Computed values

We ran DFT (PBEsol) on tetragonal ZrTiSn (P4/nmm, #129) and found that its DOS near EF (about ±0.2 eV) is 0.942 states/eV per atom, its polycrystalline shear modulus in the Voigt-Reuss-Hill approximation is 38.26 GPa, its Hill-averaged Young's modulus is 103.6 GPa, its c11 is 131.9 GPa, its c12 is 118.1 GPa and its c13 is 89.94 GPa.

We ran HSEsol on AgAl4 (R-3m) (-2% uniaxial strain along [11-20]) and found that its DOS near EF (about ±0.2 eV) is 0.248 states/eV per atom, its energy difference ΔE with respect to the unstrained lattice is 3.276 meV per atom and its σ_uniaxial (tensile > 0) is -2.654 GPa.

When orthorhombic ordered MnFeHf0.5Zr0.5Si2 (C222, #21) (+3.6% shear, axes [010] and [001]) is calculated with DFT (PBEsol), the DOS near EF (about ±0.2 eV) is 0.607 states/eV per atom, the spin polarization near the Fermi level is -32.03 %, the largest atomic spin magnetic moment is 1.912 Bohr magnetons, the energy difference ΔE with respect to the unstrained lattice is 5.328 meV per atom and the shear stress is 3.552 GPa.

We ran DFT-LDA on hexagonal ZrPtGa (P6_3/mmc, #194) and found that its DOS near EF (about ±0.2 eV) is 0.520 states/eV per atom.

We ran SCAN+rVV10 on TiNbGaC (P-3m1) and found that its DOS near EF (about ±0.2 eV) is 0.318 states/eV per atom.

We ran r2SCAN+D3(BJ) on orthorhombic Nb3Ru2Mo (Amm2, #38) and found that its DOS near EF (about ±0.2 eV) is 0.765 states/eV per atom.

When WRu3 (Cmmm) (on the lattice of WMo3) is calculated with DFT-LDA, the DOS near EF (about ±0.2 eV) is 1.839 states/eV per atom and the average band velocity magnitude at EF is 2.690 10⁵ m/s.

We ran HSE06 hybrid DFT on orthorhombic YRhC2 (Amm2, #38) (uniaxial strain ε = -1% along [010]) and found that its DOS near EF (about ±0.2 eV) is 0.119 states/eV per atom, its energy difference ΔE with respect to the unstrained lattice is 0.854 meV per atom and its σ_uniaxial (tensile > 0) is -2.196 GPa.